First-principles data

Q: What does HSE06 give for LiAg₂VS₃Se (#8) (remark: doubtful)?
A: The conduction-band effective mass is 2.73 m_e.

Task: estimate the rVV10 result for SnSe (P21/m).
Answer: hole conductivity effective mass (directional harmonic mean) 0.175 m_e
Experimentally, SnSe (orthorhombic, Pnma) has a hole mass of 0.15 m_e (density-of-states).

Q: What does Stillinger-Weber (force field) give for CdHg₃Zn₃S₇ (#160) (remark: without LO-TO splitting)?
A: The highest phonon wavenumber at q = 0 (without LO–TO splitting) is 448 cm^-1.

Task: estimate the BLYP result for BaNiGe₂ (#166).
Answer: computed bandgap energy 0.00 eV

Q: What does MS-PBEl give for Ni₃Ag₅ (#65) (FM state)?
A: The electronic density of states near the Fermi level (within about 0.4 eV) is 0.882 states/eV per atom and the largest atomic spin magnetic moment is 0.552 Bohr magnetons.

Q: What does HSE06 give for SmNiRuGe₂ (#119) (external pressure of 3 GPa)?
A: The computed bandgap energy is 0.00 eV.

Task: estimate the r2SCAN result for ordered GeSe₀.₂₅Te₀.₇₅ (#6) (-0.8% uniaxial strain parallel to [100]).
Answer: hole conductivity effective mass (directional harmonic mean) 0.123 m_e

Q: What does PET-OMat-S+D3(BJ) (machine-learned potential) give for PbCd₂ZnSe₄ (#1) (P1 ordered phase, 54% dissimilar pairs)?
A: The formation enthalpy is -0.50 eV/atom.

Task: estimate the LDA result for C16H28N2S2Zn (C2).
Answer: formation enthalpy -0.25 eV/atom

Task: estimate the evGW0@r2SCAN result for ordered Si₀.₅Ge₀.₄Sn₀.₁ (#44).
Answer: computed bandgap energy 0.60 eV

Task: estimate the MACE-MPA-0 (machine-learned potential) result for B1 zinc telluride.
Answer: polycrystalline P-wave velocity 3.386 km/s, transverse elastic wave velocity in the polycrystal 1.820 km/s and Debye characteristic temperature from elastic data 210.0 K
Experimentally, ZnTe (F-43m) has a longitudinal speed of sound of 3.8 km/s (298 K) and a Debye temperature of 223.2 K (0 K value from elastic constants).

Task: estimate the r2SCAN+D4 result for Sb2Te3 (R-3m).
Answer: electronic density of states near the Fermi level (within about 0.2 eV) 0.274 states/eV per atom

Q: What does r2SCAN+D4 give for C₄H₂₁NO₆ (#11)?
A: The computed min. direct gap is 5.131 eV.

Q: What does r2SCAN+rVV10 give for SrPdIrAl₅ (#44)?
A: The electronic density of states near the Fermi level (within about 0.2 eV) is 0.383 states/eV per atom.

Q: What does PBEsol+DMFT give for LiCuN (#31)?
A: The computed bandgap energy is 0.00 eV.

Q: What does GW (G₀W₀@r2SCAN) give for CuCd₂GaSe₄ (#31)?
A: The computed min. direct gap is 0.946 eV and the median of the optical transition energies is 5.338 eV.